Computed values

| Formula | Space group | System | Theory | Calculated minimum direct band gap [eV] |
|---|---|---|---|---|
| Cd₄Hg₂SeTe₅ | P3m1 | - | r2SCANh | 0.813 |
| HgMg₄STe₄ | R3m | - | DFT-HSE06 | 1.462 |
| BiNiLa | F4̄3m | sheared by +3.6% between the [001] and [110] axes | WC | 0.496 |
| BeLiAs | P6₃mc | - | SCAN | 2.124 |